Y4O in Pm-3m, Lu substituting for Y (12-fold site), 1 in 32 by DFT-PBEsol → substitution energy -0.04 eV
Cu₂GaAl₃ in P4̄m2, neutral Al monovacancy (site 3 of 3), simulation box of 48 atoms by DFT (r2SCAN) → mean radial shift ⟨Δr⟩ of the defect's first neighbours (negative if inward) 0.001 Å, displacement d_max of the most displaced host atom 0.033 Å